First-principles data

With r²SCAN, we obtain for the Sn_Si defect (site 5 of 7) in Si₁₁C (#25) (substituted fraction x = 1/44) a lattice constant a of 3.726 Å, a cell parameter along the b axis of 11.28 Å, a c-axis lattice parameter of 5.276 Å, an average bond length at the dopant site (4 nearest neighbors) of 2.515 Å and a relative change in volume per atom of 1.231 %.